First-principles data

## trigonal RbMgCrF6 (P312, #149)
PET-OMat-S (machine-learned potential) results
second-order elastic constant C44: 12.90 GPa
Poisson's ratio (Voigt–Reuss–Hill average): 0.301
vL (polycrystal): 4.320 km s⁻¹
polycrystalline transverse sound velocity: 2.304 km s⁻¹
Debye characteristic temperature from elastic data: 298.7 K

## Al6N4PAs (P3m1)
SevenNet-0 (machine-learned potential) results
remark: doubtful: it relaxed to a cell whose proportions differ from the given one's by over 8%
second-order elastic constant C44: 42.79 GPa
Poisson's ratio (Voigt–Reuss–Hill average): 0.327
Vickers hardness (empirical model): 7.384 GPa
vL (polycrystal): 7.504 km s⁻¹
polycrystalline transverse sound velocity: 3.802 km s⁻¹
Debye characteristic temperature from elastic data: 536.3 K

## trigonal K2CaMnV2O8 (P-3m1, #164)
PET-OMat-S (machine-learned potential) results
second-order elastic constant C44: 9.72 GPa
Poisson's ratio (Voigt–Reuss–Hill average): 0.329
vL (polycrystal): 5.453 km s⁻¹
polycrystalline transverse sound velocity: 2.751 km s⁻¹
Debye characteristic temperature from elastic data: 375.8 K

## rhombohedral SrCaIrRh3 (R3m, #160)
PET-MAD-S 1.6 (machine-learned potential) results
second-order elastic constant C44: 36.19 GPa
Poisson's ratio (Voigt–Reuss–Hill average): 0.341
vL (polycrystal): 4.462 km s⁻¹
polycrystalline transverse sound velocity: 2.190 km s⁻¹
Debye characteristic temperature from elastic data: 277.5 K

## LiSr2AgP2 (P-6m2), on the lattice of LiBa2AgP2
SevenNet-0 (machine-learned potential) results
second-order elastic constant C44: 10.41 GPa
Poisson's ratio (Voigt–Reuss–Hill average): 0.289
vL (polycrystal): 3.429 km s⁻¹
polycrystalline transverse sound velocity: 1.867 km s⁻¹
Debye characteristic temperature from elastic data: 208.6 K

## rhombohedral ordered In0.8Al0.2Sb0.8As0.2 (R3m, #160)
MACE-MPA-0 (machine-learned potential) results
second-order elastic constant C44: 16.15 GPa
Poisson's ratio (Voigt–Reuss–Hill average): 0.312
Vickers hardness (empirical model): 2.830 GPa
vL (polycrystal): 3.637 km s⁻¹
polycrystalline transverse sound velocity: 1.899 km s⁻¹
Debye characteristic temperature from elastic data: 196.2 K

## RbFeO6I (P312)
MACE-MPA-0 (machine-learned potential) results
second-order elastic constant C44: 7.72 GPa
Poisson's ratio (Voigt–Reuss–Hill average): 0.308
vL (polycrystal): 3.963 km s⁻¹
polycrystalline transverse sound velocity: 2.090 km s⁻¹
Debye characteristic temperature from elastic data: 265.3 K

## tetragonal Mg4TaAg5 (P4/mmm, #123)
PET-OMat-S (machine-learned potential) results
second-order elastic constant C44: 57.29 GPa
Poisson's ratio (Voigt–Reuss–Hill average): 0.340
vL (polycrystal): 3.850 km s⁻¹
polycrystalline transverse sound velocity: 1.897 km s⁻¹
Debye characteristic temperature from elastic data: 241.1 K

## tetragonal Ca2LiZn3Al4 (P-4m2, #115)
MACE-MPA-0 (machine-learned potential) results
second-order elastic constant C44: 33.13 GPa
Poisson's ratio (Voigt–Reuss–Hill average): 0.292
vL (polycrystal): 4.963 km s⁻¹
polycrystalline transverse sound velocity: 2.690 km s⁻¹
Debye characteristic temperature from elastic data: 330.0 K

## hexagonal LiBa2CuSb2 (P-6m2, #187)
PET-OMat-S (machine-learned potential) results
second-order elastic constant C44: 25.19 GPa
Poisson's ratio (Voigt–Reuss–Hill average): 0.222
vL (polycrystal): 3.645 km s⁻¹
polycrystalline transverse sound velocity: 2.179 km s⁻¹
Debye characteristic temperature from elastic data: 229.1 K

## tetragonal Sc5RhAg4 (P4/mmm, #123)
PET-OMAD-S (machine-learned potential) results
second-order elastic constant C44: 50.74 GPa
Poisson's ratio (Voigt–Reuss–Hill average): 0.342
vL (polycrystal): 4.511 km s⁻¹
polycrystalline transverse sound velocity: 2.210 km s⁻¹
Debye characteristic temperature from elastic data: 278.8 K

## Ta2W3 (I4/mmm)
EAM (force field) results
second-order elastic constant C44: 127.1 GPa
Poisson's ratio (Voigt–Reuss–Hill average): 0.305
vL (polycrystal): 4.708 km s⁻¹
polycrystalline transverse sound velocity: 2.493 km s⁻¹
Debye characteristic temperature from elastic data: 325.3 K
experimental value: Ta0.40W0.60 (alloy, A2 (bcc), Im-3m): Debye temperature = 317 K (calorimetric, low-temperature limit)

## LaMn12 (I4/mmm)
PET-OMat-S (machine-learned potential) results
second-order elastic constant C44: 47.45 GPa
Poisson's ratio (Voigt–Reuss–Hill average): 0.280
vL (polycrystal): 4.753 km s⁻¹
polycrystalline transverse sound velocity: 2.626 km s⁻¹
Debye characteristic temperature from elastic data: 372.3 K

## tetragonal VCuZn2 (P4/mmm, #123)
PET-OMat-S (machine-learned potential) results
remark: not the ground state
second-order elastic constant C44: 82.47 GPa
Poisson's ratio (Voigt–Reuss–Hill average): 0.311
vL (polycrystal): 4.911 km s⁻¹
polycrystalline transverse sound velocity: 2.572 km s⁻¹
Debye characteristic temperature from elastic data: 357.8 K

## Hg3Zn4Te7 (R3m), R3m order with 43% unlike pairs
PET-OMat-S (machine-learned potential) results
second-order elastic constant C44: 15.46 GPa
Poisson's ratio (Voigt–Reuss–Hill average): 0.305
vL (polycrystal): 3.062 km s⁻¹
polycrystalline transverse sound velocity: 1.623 km s⁻¹
Debye characteristic temperature from elastic data: 169.1 K

## hexagonal BaRu3Cu2 (P6/mmm, #191)
MACE-MPA-0 (machine-learned potential) results
second-order elastic constant C44: 60.87 GPa
Poisson's ratio (Voigt–Reuss–Hill average): 0.329
vL (polycrystal): 4.389 km s⁻¹
polycrystalline transverse sound velocity: 2.218 km s⁻¹
Debye characteristic temperature from elastic data: 282.6 K